[PBE] Pb3SnSeTe3 in P4/mmm: atomic volume = 33.4 Å3/atom
[MACE-MPA-0 (machine-learned potential)] CoPdPt in P3m1: atomic volume = 14.3 Å3/atom
[PBE] WAg in Pm-3m, under 4 GPa pressure: lattice parameter a = 3.194 Å, calculated density = 14.87 g cm⁻³, average nearest-neighbor distance = 2.766 Å, shortest W nearest-neighbour distance = 2.766 Å, longest W–X distance (X = first-shell neighbor) = 2.766 Å, volumetric change = -1.871 %
[PBE] PbTiO2S in Amm2: heat of formation = -1.77 eV atom⁻¹
[PBEsol] HfTa2C3 in P2/m: atomic volume = 11.3 Å3/atom
[PBE] In2GaAl3N6 in P3m1: calculated density = 5.120 g cm⁻³, average nearest-neighbor distance = 1.949 Å, lattice parameter a = 3.281 Å, lattice parameter c = 16.15 Å, average N-site bond length (4 nearest neighbors) = 2.016 Å
[PET-OMAD-S (machine-learned potential)] B6Al2P7As in P3m1: atomic volume = 13.5 Å3/atom
[PBEsol] Sr2ZrRuO6 in C2/m, -0.75% uniaxial strain along [100]: net magnetic moment μ = 0.20 Bohr magnetons per atom